DFT results

low-density a-InGaZnO$_{4}$ (ρ = 5.53 g/cm³), O atom (bonded to 1 In, 1 Ga and 1 Zn; 3.86 Å from the defect) at interstitial H (charge -1; as a hydroxyl; nearest metals Zn at 2.3 Å, Zn at 2.4 Å, Ga at 3.0 Å, In at 3.0 Å and Zn at 3.0 Å)
functional: DFT-r2SCAN
remark: not checked against measurements; a learned potential made the glass; metals trap two of the electrons, and in HSE06 such forms are almost never as stable as charge +1; includes a lasting rearrangement of the glass; without the cell's charged background, about 0.2 eV higher per unit of positive charge; with the core hole its sign may differ
O 1s BE shift (initial state only) vs. mean O BE of the defect-free film: -0.12 eV
initial-state oxygen 1s core-electron binding energy minus that of the same atom without the defect: -0.32 eV